Simulation summary

| Crystal | Space group | Case | Method | d(C–W) at the defect [Å] |
|---|---|---|---|---|
| monoclinic HfO2 | P21/c | C on O's site next to W on Hf's site, charge -1, at a 4-fold site of O, C1 symmetry | RPBE at r2SCAN's lattice | 1.871 |